At the r²SCAN + T-matrix and Boltzmann transport level, Mo substituting for In in ZB InP (charge +1, 2 unpaired electrons, no free-carrier scattering, 1e20 defects/cm³) (remark: this method missed its lab check on dopants that give free carriers; the defect's scattering is probably a little low; leaves out scattering by the defect's spin or reorientation) shows a phonon thermal conductivity degradation (T = 300 K) of 43 % and an excess thermal resistivity at 300 K of 12 m K/kW.
According to r²SCAN + T-matrix and Boltzmann transport, Zn substituting for In in hexagonal InN (charge -1, no free-carrier scattering, 1e20 defects/cm³, averaged over directions) (remark: this method missed its lab check on dopants that give free carriers; the defect's scattering is probably a little low) has a phonon thermal conductivity degradation (T = 300 K) of 26 % and an excess thermal resistivity at 300 K of 3.0 m K/kW.